crystal; space group; system; functional; remark; magnetic moment [μB/atom]; lab value
CaMn2P2; P-3m1; uniaxial ε_[0001] = +1.5%, ε⊥ = 0; TPSS; -; 0.85; -
TiCoIrAl; Pmmm; keeping the TiCoNiAl lattice; HSE; -; 0.25; -
YCoC; P42/mmc; -; BEEF-vdW; -; 0.16; -
CoPt; Pmma; -; r2SCAN-L; -; 1.20; CoPt (L1_0, P4/mmm): saturation moment per atom 0.95 μB (sample only partially ordered, neutron diffraction)
ErFe2Si2; I4/mmm; (001) in-plane biaxial strain of +1%; HSE; -; 0.99; -
nickel perrhenate; P-3m1; (0001) in-plane biaxial strain of +2%; rVV10; -; 0.18; -
Mn3FeAl6; Amm2; -; r²SCAN; doubtful: it relaxed to a cell whose proportions differ from the given one's by over 8%; 1.06; -
Co5Al4Ge; P4/mmm; +1% uniaxial strain along [001]; r2SCAN+SOC; -; 0.16; -